Simulation summary

Within HSE06 hybrid DFT, a regular As-As bond with added H and F near the interface of Al2O3 on As-terminated In0.5Ga0.5As(001) (1.2 Å into the In0.5Ga0.5As from interface 1, the upper As-terminated (001) face of In0.5Ga0.5As against Al2O3) (remark: one site in one model; shallow levels aren't counted; includes a wider rearrangement of the stack) is found to have an equilibrium defect charge state across the full band gap of In0.5Ga0.5As of 0.00 e.